DFT results

Compound & Symmetry & Case & Functional & Remark & Ionization potential (IP) [eV] \\
\hline
NbVO5(100) surface & P4/nmm & film thickness 6.8 Å & optPBE-vdW & - & 7.88 \\
CsO3(100) surface & P21/c & film thickness 11.6 Å & PBEsol & - & 3.70 \\
K5H4F(100) surface & Immm & film thickness 7.8 Å & HSE06 & - & 4.09 \\
Cu2InAlS2Se2 & C2 & (100) surface, 13.8 Å film & r2SCAN & - & 5.02 \\
MgCdSTe & R3m & (11-20) surface, 6.5 Å film & N12 & - & 5.26 \\
Sn3ZnO4 & Amm2 & sheet, 2 layers & BEEF-vdW & doubtful & 4.55 \\
rutile GeO2 & P42/mnm & (100) surface, 6.6 Å film & HSE06@PBE & - & 9.82 \\
ZnBr2 & - & Zn_Br (q = 0) defect in a sheet, cell size N_atoms = 36 & r2SCAN & doubtful & 5.30 \\
Ga2Al5N7(001) surface & C2/m & film thickness 12.8 Å & HSE06 & - & 5.67 \\
Rb2LiIrH6(11-20) surface & P-3m1 & film thickness 11.8 Å & LDA & - & 4.13 \\
CuBiSeTe & - & Se_Te (q = 0) defect in a sheet, cell size N_atoms = 32 & HSE12 & - & 5.53 \\
Cs2SrZn2Se4(010) surface & C2/m & film thickness 8.4 Å & PBEsol & - & 4.04 \\
LaSeO3F(010) surface & P21/m & film thickness 14.7 Å & HSE12s & doubtful: the cells may differ in a second way, such as a distortion that only some of them made, so their differences needn't come from the stated change & 7.53 \\
Pt4S5Te3 & Pm & ultrathin sheet, number of layers: 1 & LDA & doubtful & 5.15 \\
Na2TlPO4(100) surface & I-42m & film thickness 11.2 Å & PBEsol+D3(BJ) & - & 5.44 \\
YAl3O6 & - & thin film exposing the (100) face, around 10 Å in thickness, indices relative to the ordered structure's axes, outermost Al exchanged for Lu & r2SCAN & - & 2.06 \\
BaV2F12 & P1 & sheet, 1 layer & r2SCAN+D3(BJ) & - & 10.43 \\
Hf2SSe3 & - & sheet & r2SCAN & - & 6.04 \\
CaAl2O4 & P21/m & (010) surface, 9.4 Å film & r2SCAN & - & 5.59 \\
KCuCl2 & - & thin film exposing the (11-20) face, around 10 Å in thickness, indices relative to the ordered structure's axes, outermost K exchanged for Rb & LDA & - & 5.38 \\
Pb3S2Se(100) surface & P21/m & film thickness 14.6 Å & HSE06 & - & 4.99 \\
Al5P2As3(100) surface & C2 & film thickness 17.7 Å & vdW-DF-cx & - & 5.09 \\
cation-ordered orthorhombic ZnTiN2(010) surface & - & film thickness 16.2 Å & LDA & - & 4.78 \\
LiMgInO3 & Imm2 & (010) surface, 10.7 Å film & PBEsol+D3(BJ) & - & 5.46 \\